{"compound": "La3Bi2Te", "space_group": "Immm", "method": "DFT (r2SCAN)", "width of the transparency window above the lowest plasmon [eV]": 0.37, "hyperbolic bandwidth [eV]": 0.00, "chroma C*": 1, "L* colour parameter": 66, "redness (a*)": 0.00, "CIELAB b*": -1}
{"compound": "half-Heusler NiMgSb", "method": "DFT (r2SCAN)", "width of the transparency window above the lowest plasmon [eV]": 0.00, "hyperbolic bandwidth [eV]": 0.00, "chroma C*": 42, "L* colour parameter": 51.7, "redness (a*)": 37, "CIELAB b*": -20}
{"compound": "Y₂SbTe", "space_group": "R3̄m, rhombohedral", "method": "DFT (r2SCAN)", "width of the transparency window above the lowest plasmon [eV]": 0.09, "hyperbolic bandwidth [eV]": 0.00, "chroma C*": 6, "L* colour parameter": 61, "redness (a*)": -3, "CIELAB b*": -6}
{"compound": "HfSeI", "space_group": "Pmmn, orthorhombic", "method": "DFT (r2SCAN)", "width of the transparency window above the lowest plasmon [eV]": 0.08, "hyperbolic bandwidth [eV]": 1.58, "chroma C*": 10, "L* colour parameter": 56, "redness (a*)": -4, "CIELAB b*": -9}
{"compound": "TaSe2", "space_group": "P-6m2", "method": "r2SCAN+rVV10", "width of the transparency window above the lowest plasmon [eV]": 0.51, "hyperbolic bandwidth [eV]": 0.17, "chroma C*": 5, "L* colour parameter": 62, "redness (a*)": 1, "CIELAB b*": -5}
{"compound": "BaSrZrNbO6", "space_group": "F-43m", "method": "DFT (r2SCAN)", "width of the transparency window above the lowest plasmon [eV]": 3.01, "hyperbolic bandwidth [eV]": 0.00, "chroma C*": 13, "L* colour parameter": 27, "redness (a*)": -6, "CIELAB b*": -12}
{"compound": "Ca5Au2", "space_group": "C2/c", "method": "r2SCAN+rVV10", "width of the transparency window above the lowest plasmon [eV]": 0.00, "hyperbolic bandwidth [eV]": 0.00, "chroma C*": 2, "L* colour parameter": 85, "redness (a*)": -2, "CIELAB b*": 1}
{"compound": "La₃SbSe₂", "space_group": "C2/m, monoclinic", "method": "DFT (r2SCAN)", "width of the transparency window above the lowest plasmon [eV]": 0.00, "hyperbolic bandwidth [eV]": 0.00, "chroma C*": 6, "L* colour parameter": 58, "redness (a*)": -6, "CIELAB b*": 1}
{"compound": "Hf₄ThN₆", "space_group": "Cmcm, orthorhombic", "method": "r2SCAN+rVV10", "width of the transparency window above the lowest plasmon [eV]": 0.00, "hyperbolic bandwidth [eV]": 0.00, "chroma C*": 30, "L* colour parameter": 46, "redness (a*)": 29, "CIELAB b*": -7}
{"compound": "cubic perovskite NbSrO₃", "space_group": "Pm3̄m, cubic", "method": "DFT (r2SCAN)", "width of the transparency window above the lowest plasmon [eV]": 0.51, "hyperbolic bandwidth [eV]": 0.00, "chroma C*": 86, "L* colour parameter": 67, "redness (a*)": 47, "CIELAB b*": 72}
{"compound": "Cs12K3Au4", "space_group": "Im-3m", "method": "DFT (r2SCAN)", "width of the transparency window above the lowest plasmon [eV]": 0.10, "hyperbolic bandwidth [eV]": 0.00, "chroma C*": 42.1, "L* colour parameter": 51, "redness (a*)": 26, "CIELAB b*": 33}
{"compound": "BiNd₂O₂", "space_group": "I4/mmm, tetragonal", "method": "DFT (r2SCAN)", "width of the transparency window above the lowest plasmon [eV]": 0.47, "hyperbolic bandwidth [eV]": 1.79, "chroma C*": 46, "L* colour parameter": 53, "redness (a*)": 45, "CIELAB b*": 7}
{"compound": "Pr3Nd2Te6", "space_group": "C2/m", "method": "DFT (r2SCAN)", "width of the transparency window above the lowest plasmon [eV]": 0.31, "hyperbolic bandwidth [eV]": 0.00, "chroma C*": 9, "L* colour parameter": 52, "redness (a*)": -3, "CIELAB b*": -8}
{"compound": "YB₂C₂", "space_group": "P4/mbm, tetragonal", "method": "DFT (r2SCAN)", "width of the transparency window above the lowest plasmon [eV]": 0.00, "hyperbolic bandwidth [eV]": 0.15, "chroma C*": 19, "L* colour parameter": 58, "redness (a*)": 17, "CIELAB b*": 9}
{"compound": "Ba₆Sb₃O₂", "space_group": "I4/mmm, tetragonal", "method": "DFT (r2SCAN)", "width of the transparency window above the lowest plasmon [eV]": 0.90, "hyperbolic bandwidth [eV]": 0.00, "chroma C*": 5, "L* colour parameter": 56, "redness (a*)": -4, "CIELAB b*": -3}
{"compound": "NbSeS", "space_group": "P3̄m1, trigonal", "method": "r2SCAN+rVV10", "width of the transparency window above the lowest plasmon [eV]": 0.54, "hyperbolic bandwidth [eV]": 0.00, "chroma C*": 7, "L* colour parameter": 64, "redness (a*)": 1, "CIELAB b*": -7}